Compound & Space group & System & Functional & Remark & Result \\
\hline
Co2Pd3Zn4 & I4/mmm, no. 139 & - & r2SCAN meta-GGA & the magnetic order is undecided & largest site-resolved magnetic moment 1.92 μB; μ_0M_s 0.35 T; absolute DOS spin polarization at EF 27 %; energy advantage of parallel spin alignment over the best alternative arrangement -0.2 meV per magnetic atom \\
GdV & P4/nmm, no. 129 & - & r2SCAN meta-GGA & - & largest site-resolved magnetic moment 7.21 μB; μ_0M_s 0.00 T; absolute DOS spin polarization at EF 0.00 %; energy advantage of parallel spin alignment over the best alternative arrangement -114 meV per magnetic atom \\
Y6Co3Ni & Cm, no. 8 & double counting: fixed, bands: r2scan, kelvin: 600 & r2SCAN+DMFT at 600 K with a fixed double counting, paramagnetic & - & paramagnetic DMFT band gap 0.0 eV; DFT+DMFT mass enhancement factor 1.14; γ_DMFT per f.u. 25.0 mJ/(mol K²); maximum persistent local moment μ_loc (one Cartesian component, paramagnetic DMFT) 0.18 μB; largest single-axis instantaneous local moment from dynamical mean-field theory 1.40 μB \\
MoMnC & Fdd2, no. 43 & - & GGA-PBEsol & - & shear modulus G 128 GPa; modulus of elasticity in tension 320 GPa \\
PrScCdH7 & C2/m, no. 12 & NM calculation & r2SCAN+rVV10 & - & average volume per atom 10.0 A^3/atom \\
TiWMn2 & Fm-3m, no. 225 & - & r2SCAN meta-GGA & - & average volume per atom 13.0 A^3/atom \\
Mn6Ga2Ge & C2/m, no. 12 & - & r2SCAN meta-GGA & - & ρ 7.12 g/cm³; ΔE vs. competing phases 23 meV atom⁻¹; cohesive energy 3.38 eV atom⁻¹; total density of states (TDOS) at EF 0.52 per eV per atom \\
ordered Sr0.4Ca0.6O & R-3m, no. 166 & - & r2SCAN meta-GGA & - & ρ 4.13 g/cm³; ΔE vs. competing phases 27 meV atom⁻¹; cohesive energy 5.50 eV atom⁻¹ \\
MnRhAl2 & I4/mmm, no. 139 & - & GGA-PBEsol & - & average volume per atom 13.1 A^3/atom \\
CoInF7 & P1, no. 1 & - & r2SCAN+U+rVV10 & - & ρ 4.14 g/cm³; ΔE vs. competing phases 19 meV atom⁻¹ \\
Cs2AgCu2BeF10 & Cm, no. 8 & - & r2SCAN+U & the magnetic order is undecided & magnetization M 0.06 μ_B/atom \\
CoS2 & Pnnm, no. 58 & (1 2 0) facet & r2SCAN+rVV10 & - & work function 5.52 eV \\